DFT results

iridium diphosphide [Fdd2] / an optimally tuned hybrid (PBE-based) / SR exact-exchange weight from optimal tuning 12.7 % / spatial spread of the Wannier orbital on which the hybrid functional is tuned 3.84 Å²
diindium pentatelluride(I) [Cc] / an optimally tuned hybrid (PBE-based) / SR exact-exchange weight from optimal tuning 24.4 % / spatial spread of the Wannier orbital on which the hybrid functional is tuned 3.58 Å²
scheelite lithium yttrium tetrafluoride / an optimally tuned hybrid (PBE-based) / SR exact-exchange weight from optimal tuning 44.8 % / spatial spread of the Wannier orbital on which the hybrid functional is tuned 0.59 Å²
ZnCu2Br4 [I-42m] / an optimally tuned hybrid (PBE-based) / SR exact-exchange weight from optimal tuning 31.4 % / spatial spread of the Wannier orbital on which the hybrid functional is tuned 2.47 Å²
Ca2SrO3 [P-3m1] / an optimally tuned hybrid (PBE-based) / SR exact-exchange weight from optimal tuning 27.3 % / spatial spread of the Wannier orbital on which the hybrid functional is tuned 1.27 Å²
monoclinic AlGaO3 / an optimally tuned hybrid (PBE-based) / SR exact-exchange weight from optimal tuning 32.2 % / spatial spread of the Wannier orbital on which the hybrid functional is tuned 0.92 Å²